First-principles data

Calculations on Sb2Co2Al2O9 (Pbam) with PBE+U yield a cell parameter a of 7.781 angstrom, a lattice parameter b of 7.922 angstrom and a lattice constant c of 5.786 angstrom. With PBEsol, we obtain for the scandium tantalum oxide ScTaO4 (Cmc21) a calculated lowest direct bandgap of 3.381 eV. Calculations on the tin zinc oxide Sn3ZnO4 (Cmmm) with LDA (remark: doubtful: it includes the strain energy of another functional's geometry) yield an E_form of -1.10 eV per atom. Calculations on SnZnSe2 (R-3m) with PBEsol yield an average volume per atom of 22.1 Å3/atom.